According to HSE06, Mg on Al's site next to O on N's site in wurtzite AlN in P63mc (charge +1, spin 1/2, about Cs symmetry, nucleus: Al with 4 N at 1.87 to 1.91 Å, 1.91 Å from the atom with the most spin, mean of 2 alike) has a quadrupole coupling eQVzz/h of ²⁷Al of 5.70 MHz, a field-gradient asymmetry η of 0.47, a net spin on the atom (in its Voronoi cell) of -0.005 electrons, a net s spin on the atom (in its PAW sphere) of -0.003 electrons, a net p spin on the atom (in its PAW sphere) of -0.005 electrons and a net d spin on the atom (in its PAW sphere) of 0.004 electrons.

At the HSE06 level, vanadium replacing aluminum in alpha-Al₂O₃ in R3̄c (charge -1, spin 3/2, about C3 symmetry, nucleus: Al with 6 O at 1.86 to 1.99 Å, 3.51 Å from the atom with the most spin, mean of 3 alike) shows a quadrupole coupling eQVzz/h of ²⁷Al of -5.26 MHz, a field-gradient asymmetry η of 0.33, a net spin on the atom (in its Voronoi cell) of 0.003 electrons, a net s spin on the atom (in its PAW sphere) of 0.001 electrons, a net p spin on the atom (in its PAW sphere) of 0.001 electrons and a net d spin on the atom (in its PAW sphere) of 0.001 electrons.

According to r2SCAN on HSE06 geometries, a pair made of aluminum replacing silicon and vanadium replacing silicon in 4H-SiC (4H polytype, charge -1, spin 1/2, on the hexagonal site of Si and the quasi-cubic site of Si, about Cs symmetry, nucleus: Al with 4 C at 1.97 to 2.00 Å, part of the defect, 3.09 Å from the atom with the most spin) has a quadrupole coupling eQVzz/h of ²⁷Al of 3.05 MHz and a net spin on the atom (in its Voronoi cell) of -0.003 electrons.